Computed values

Compound; Symmetry; Case; Method; Remark; Tr(κph)/3 at 300 K at the HSE06 level [W/m-K]; Lattice thermal conductivity along the least conductive direction at 300 K (BTE, HSE06) [W/m-K]; Ratio of largest to smallest principal lattice thermal conductivity at 300 K from the phonon Boltzmann equation at the HSE06 level
rhombohedral RuBO3; R-3c, rhombohedral; temperature: 300; Boltzmann equation in the hybrid HSE06; without scattering by spins; 54.4; 50.56; 1.12